Calculated properties

barium strontium indium oxide (BaSr2InO) (No. 123) was studied in DFT-PBEsol, where its V/N equals 29 Å³/atom.